Calculated properties

Formula  Case  Method  Remark  Result
argon–yttrium neutral-atom pair in isolation  lowest electronic state found, positive if the Y end is positive  scalar-relativistic r2SCAN  -  dipole moment μ at an interatomic distance of 1.2 Å -0.28 D; dipole moment μ at an interatomic distance of 1.3 Å -0.26 D; dipole moment μ at an interatomic distance of 1.4 Å 0.15 D; dipole moment μ at an interatomic distance of 1.5 Å 0.19 D; dipole moment μ at an interatomic distance of 1.6 Å -0.03 D; dipole moment μ at an interatomic distance of 1.8 Å -0.96 D
a-Si3N4 slab terminated by NH2 (4.3 nm⁻²) and NH (4.3 nm⁻²)  reaction [CHO2]* + MoO2Cl2 → Cl* + [CHO2]MoO2Cl at a full inhibitor layer of HCOOH (bound by HCOOH + NH2* → CHO2* + NH3; 4.3 per nm²), less one molecule per cell,, 1.16 nm² cell  r2SCAN+rVV10  not checked against measurements; an unconfirmed saddle; its edge-sharing tetrahedra may be unusually reactive; one patch of a glass that a learned potential made; the slab has a lower form  ETS relative to the separated reactants 0.60 eV; barrier height measured from the adsorbed state 1.74 eV